Simulation summary

CeSb2 (cerium diantimonide) (space group Cmce) by r2SCAN+rVV10 -> formation energy from the elements -0.95 eV/atom
CeTiO3Cl (space group C2/m) by r2SCAN+U -> formation energy from the elements -3.40 eV/atom
Li3CeSc2Se6 (space group C2/m) by r2SCAN -> formation energy from the elements -1.85 eV/atom
InF2 (space group C2/m) by r2SCAN -> formation energy from the elements -2.50 eV/atom
LiPuVF6 (space group P-31c) by r2SCAN+U -> formation energy from the elements -3.51 eV/atom
RbPtPaSe3 (space group Cmcm) by r2SCAN+rVV10 -> formation energy from the elements -1.35 eV/atom
TiSb2 (space group Pnma) by r2SCAN -> formation energy from the elements -0.35 eV/atom
CrMnRuSn (space group F-43m) by r2SCAN -> formation energy from the elements -0.15 eV/atom